Calculated properties

r²SCAN run on NiTa₇ in P4/mmm finished: density = 16.13 g/cm³, mean distance to the nearest neighbour = 2.797 Å, lattice constant a = 4.561 Å, lattice constant c = 6.561 Å, mean distance from the Ni site to its 8 nearest neighbours = 2.784 Å